Simulation summary

| Crystal | Symmetry | System | Theory | Calculated Eg^dir [eV] |
|---|---|---|---|---|
| Ti2Si5C7 | R3m | -0.75% biaxial strain in the (0001) plane | DFT-HSE06 | 1.865 |